Within r2SCAN+rVV10//rev-vdW-DF2, PO* + * → O* + P* on Al/Ir-terminated IrAl(110), with * a surface site (remark: the same calculation in rev-vdW-DF2 missed its lab check) is found to have an ETS − EIS, with the adsorbed reactant as initial state of 0.62 eV. Within DD-PBE0 on HSE06 geometries, a Ga-on-As antisite defect in GaAs (gallium(III) arsenide) (charge +1, spin 3/2, about Td symmetry, nucleus: Ga with 3 As at 2.44 Å and 1 Ga at 2.56 Å, 2.56 Å from the atom with the most spin, mean of 4 alike) (remark: the ground state is unsure) is found to have a spin density integrated over the atom's Voronoi cell of 0.189 electrons. An O atom (bonded to 3 In and 1 Ga; 3.55 Å from the defect) at interstitial H (charge +1; as a hydroxyl; nearest metals Ga at 2.3 Å, Ga at 2.3 Å, Zn at 2.4 Å, Zn at 2.5 Å and In at 2.6 Å) in amorphous In-Ga-Zn oxide (In:Ga:Zn = 2:2:1) was studied in HSE06 on r2SCAN geometries (remark: such values missed their lab check; a learned potential made the glass; includes a lasting rearrangement of the glass), where its electric quadrupole coupling constant C_Q of the O-17 nucleus equals 2.80 MHz. Within HSE06+rVV10 on r2SCAN+rVV10 geometries, one Zn atom on free-standing monolayer 1H-MoSe2 with one Se vacancy in the upper face (remark: the same calculation in r2SCAN+rVV10 missed its lab check) is found to have an E_sheet + E_free atom − E_sheet+atom at the most stable site of 1.62 eV, a ΔETS for atom permeation, referenced to the gas-phase atom of 2.34 eV, an energy at the global minimum site vs. adatom on the pristine sheet of -1.39 eV and a transition-state energy for passing through the sheet, relative to an adatom on the pristine sheet of 2.57 eV. Within r2SCAN with semicore states, an O atom (bonded to 3 In and 1 Zn at 2.00 to 2.31 Å) in amorphous In-Ga-Zn oxide (In:Ga:Zn = 2:1:1) (defect-free, quenched sample 2) (remark: such values missed their lab check; a learned potential made the glass) is found to have an electric quadrupole coupling constant C_Q of the O-17 nucleus of -1.73 MHz. Within PBEsol (partly with r2SCAN force constants) + T-matrix and Boltzmann transport, substitutional Ba in diamond (carbon) (neutral charge state) (remark: the same calculation in r2SCAN missed its lab check; from a small supercell, whose images affect the defect strongly) is found to have a lattice thermal conductivity κL (300 K, 1e17 defects/cm³) of 2280 W m-1 K-1, a phonon thermal conductivity at room temperature and a defect density of 1 × 10¹⁸ cm⁻³ of 2060 W m-1 K-1, a κL at room temperature with 1 × 10¹⁹ defects/cm³ of 1270 W m-1 K-1 and a kph (300 K, defect conc. 1e20 cm⁻³) of 371 W m-1 K-1. scission of SiFI₂* into SiFI* and I* on the (011) face of IrSi terminated by Si (axes b < a < c) was studied in harmonic transition-state theory on RPBE//rev-vdW-DF2 (remark: the saddle has no imaginary mode on a rigid slab), where its 200 °C forward rate constant, log10(k/s⁻¹) equals 10.3, its 300 °C forward rate constant, log10(k/s⁻¹) equals 10.7, its 400 °C forward rate constant, log10(k/s⁻¹) equals 10.9 and its log10 of the backward rate constant in site⁻¹ s⁻¹ at 300 °C and unit coverages equals 4.2. Within r2SCAN on HSE06 geometries, the C-vacancy pair (C_{Si}–V_{Si}) in zinc-blende SiGe (space group F-43m) (an ordered alloy, charge +1, spin 1/2, about Cs symmetry, nucleus: Ge with 3 Si at 2.40 to 2.43 Å, 4.16 Å from the atom with the most spin) (remark: sensitive to the k-mesh; the isotropic part lacks core polarization) is found to have an isotropic ⁷³Ge hyperfine constant of -65.3 MHz and a b(⁷³Ge) (hyperfine tensor with A∥ = a + 2b) of -8.65 MHz. Within a collision-limit estimate on ωB97M-V//PBE0-D3(BJ), the gas-phase reaction BaEt2 → BaEt + Et (remark: not checked against measurements) is found to have a log₁₀ of the upper-bound high-pressure-limit rate coefficient in s⁻¹ at 200 °C of -1.7, a log₁₀ of the upper-bound high-pressure-limit rate coefficient in s⁻¹ at 300 °C of 2.0 and a log₁₀ of the upper-bound high-pressure-limit rate coefficient in s⁻¹ at 400 °C of 4.5. Within r2SCAN+rVV10, the reaction Si2Cl6 → Si2Cl5* + Cl* at a full inhibitor layer of butanethiol (bound by BuSH → C4H9S* + ½ H2; 6.1 per nm²), less one molecule per cell, on bare Cu(111) surface (slab cell with a surface area of 1.48 nm²) (remark: the inhibitors move aside, over an unknown barrier) is found to have a Bader net atomic charge of the reacting Si at the saddle point of 2.10 e and a Bader net atomic charge of the reacting Cl at the saddle point of -0.72 e. Within rev-vdW-DF2, Nb₄F₂₀ (solid) (C2/m phase, molecular solid, 1 formula unit in each primitive cell) is found to have a dens. of 3.555 g/cm³, a length of the unique-axis lattice vector of 14.478 angstrom and a lowest optical phonon frequency at q = 0 of 38 cm-1. An O atom (neighbours Ga at 1.90 Å (which has 4 O), In at 2.18 Å (5 O), In at 2.23 Å (6 O), In at 2.56 Å (6 O)) in am-InGaZnO₄ (pristine, quenched model 5, 1 eV broadening, energies calibrated against the measured ZnO peak) was studied in LAK with a full core hole on r2SCAN geometries (remark: such values missed their lab check; a learned potential made the glass), where its oxygen K-edge photoabsorption onset (defined by σ reaching 0.25 Mb) equals 531.98 eV, its absorption-weighted mean photon energy ⟨E⟩ at the O K edge from 528 to 548 eV equals 538.17 eV, its energy position of peak 1 of 2 in the O K-edge X-ray absorption near-edge structure equals 533.3 eV and its O K-edge XAS peak position (peak 2 of 2) equals 538.9 eV. Within PBE0-D3(BJ)//ωB97X-D3(BJ), the gas-phase dissociative ionization e⁻ + i-Si4H10 → SiH(SiH3)2⁺ + SiH3 + 2 e⁻ (remark: not checked against measurements) is found to have a thermodynamic threshold (T = 0 K) of 10.53 eV. Within scalar-relativistic r2SCAN, an isolated neutral Tc–Tc atom pair (in the lowest electronic state located) is found to have a HOMO energy at 0.3 Å of -4.86 eV, a HOMO energy at 0.35 Å of -3.51 eV, a HOMO energy at 0.4 Å of -2.65 eV, a HOMO energy at 0.45 Å of -3.75 eV, a HOMO energy at 0.5 Å of -4.61 eV and a HOMO energy at 0.6 Å of -3.91 eV. Within r2SCAN ΔSCF on HSE06 geometries, a Hf atom (bonded to 5 O at 1.94 to 2.24 Å and 1 Si at 2.86 Å; 2.0 Å from the defect's centre; 1.2 Å into the amorphous HfO2 from the interface) at an O vacancy (charge 0; 0.3 Å into the amorphous HfO2 from the interface) in a stack of amorphous SiO₂ capped with amorphous HfO₂ (remark: atoms' shifts narrowly missed their lab check; one small model of the interface; the frozen core made Hf's shifts 21% too large in test molecules) is found to have a Hf 4f CLS vs. the same atom with the defect absent of -0.16 eV. An O atom (neighbours Zn at 1.92 Å (which has 4 O), Zn at 1.99 Å (3 O), Zn at 2.09 Å (4 O); H at 2.29 Å; 1.69 Å from the defect) at an O vacancy holding one H (charge -1; as H on metal; the missing O was bonded to 1 In, 1 Ga and 2 Zn; nearest metals Zn at 1.9 Å, Ga at 1.9 Å, In at 2.2 Å, Zn at 2.3 Å and Zn at 3.4 Å) in a-InGaZnO (In:Ga:Zn = 5:1:6) was studied in HSE06 ΔSCF on r2SCAN geometries (remark: not checked against measurements; a learned potential made the glass; it may ionize in a larger cell; metals trap two of the electrons, and in HSE06 such forms are almost never as stable as charge +1; without the cell's charged background, about 0.2 eV higher per unit of positive charge), where its O 1s core-level binding energy shift relative to the O average in the defect-free film equals -1.51 eV. Within HSE06 hybrid DFT, B-doped wurtzite AlN with B on 8.33% of cation sites, confined to alternate (0001) planes (Al₄₄B₄N₄₈ supercell, cell shape and volume relaxed to zero stress) (remark: the same calculation in r2SCAN+rVV10 missed its lab check) is found to have a piezoelectric coupling coefficient kt^2 of 6.4 %. Within rev-vdW-DF2, the band of the Mo-F stretch of F bonded to Mo (mixed with the bend of OH bonded to two Al; the lower in wavenumber of 2 such; one mode per cell) at the reacting site after the step O-H* + MoF6 → O-MoF5* + HF on hydroxylated (0001) surface of α-Al₂O₃ at a bridging OH coverage of 15.3 nm⁻² (A_cell = 1.4 nm²) (remark: such values missed their lab check in r2SCAN+rVV10; the product may have lower forms; less sure, as it couples to atoms that were held) is found to have a harmonic frequency of 556 cm-1. Within PBE0-D3(BJ)//ωB97X-D3(BJ), gaseous HfCp2(OH) (name: bis(cyclopentadienyl)(hydroxo)hafnium) (remark: not checked against measurements; more diffuse functions might bind the anion more; the ion is at best metastable) is found to have an adiabatic electron affinity (AEA) of -0.02 eV and an anion vertical electron detachment energy (VEDE) of 0.09 eV. Ag solute in CoSi₂ (cobalt disilicide) (space group Fm-3m) (rich conditions defined by equilibrium with the elemental solids or by vacancy formation energies falling to zero, other intermetallic or compound phases disregarded) was studied in r2SCAN meta-GGA (remark: this method missed its lab check; this route is in doubt), where its equilibrium Ea for Co-vacancy-assisted diffusion from the ground-state site, Co-rich equals 5.03 eV, its activation energy for Si-vacancy-mediated diffusion at equilibrium under Co-rich conditions, referenced to the most stable site equals 2.55 eV, its activation energy for Co-vacancy-mediated diffusion at equilibrium under Si-rich conditions, referenced to the most stable site equals 3.13 eV and its equilibrium Ea for Si-vacancy-assisted diffusion from the ground-state site, Si-rich equals 4.33 eV. dissociative ionization of gaseous ReO₂(NH₂) into ReO(NH₂) + O⁺ + 2 e⁻ by electron impact was studied in PBE0-D3(BJ)//ωB97X-D3(BJ) (remark: not checked against measurements), where its thermodynamic threshold (T = 0 K) equals 20.92 eV. HCN adsorbed on Si-terminated NiSi2(111) was studied in detailed balance with unit sticking on optB88-vdW//rev-vdW-DF2 (remark: the same calculation in rev-vdW-DF2 missed its lab check on binding energies), where its log10 of the desorption rate constant in s⁻¹ at 200 °C equals 8.2, its log10 of the desorption rate constant in s⁻¹ at 300 °C equals 9.7 and its log10 of the desorption rate constant in s⁻¹ at 400 °C equals 10.7. Au on Si's site next to interstitial F in diamond cubic Si (space group Fd-3m) (charge +1, spin 1/2, about Cs symmetry, nucleus: Si with 4 Si at 2.34 to 2.36 Å, 5.79 Å from the atom with the most spin) was studied in HSE06 hybrid DFT (remark: the isotropic part lacks core polarization), where its smallest-magnitude principal value of the ²⁹Si hyperfine tensor equals -10.7 MHz, its ²⁹Si hyperfine parameter A2 (principal values ordered by magnitude) equals -11.2 MHz and its ²⁹Si A-tensor eigenvalue of greatest magnitude equals -17.4 MHz. A C atom (in C5H13O2Si; bonded to 2 H, C and Si) of the adsorbed product of the step N-H* + Si(nPr)(OMe)3 → N-Si(nPr)(OMe)2* + MeOH on β-Si₃N₄ (0001) facet functionalized with NH₂ at 6.0/nm² and NH at 6.0/nm² (adsorbed at a surface density of 0.67 × 10¹⁴ per cm²) was studied in r2SCAN+rVV10 (remark: the product may have lower forms), where its C–H bond length equals 1.10 angstrom, its r(C-C) equals 1.53 angstrom, its C–Si bond length equals 1.86 angstrom and its height along the surface normal, measured from the adsorbate-free slab's topmost heavy atom equals 2.6 angstrom.